crystal  case  functional  quadrupole coupling eQVzz/h of ²⁷Al [MHz]  net spin on the atom (in its Voronoi cell) [electrons]
aluminum nitride  defect pair of a N vacancy and Zr replacing Al, charge -1, spin 1/2, about Cs symmetry, nucleus: Al with 4 N at 1.87 to 1.90 Å, 3.32 Å from the atom with the most spin, mean of 2 alike  PBEsol on HSE06 geometries  1.87  0.002